Calculated properties

Calculations on LiCuInGaO<sub>4</sub> (P3m1) with r²SCAN (remark: doubtful: it includes the strain energy of another functional's geometry) yield an energy of mixing from Cu2InGaO4 and Li2InGaO4 in the P-3m1 structure of -0.218 meV/atom.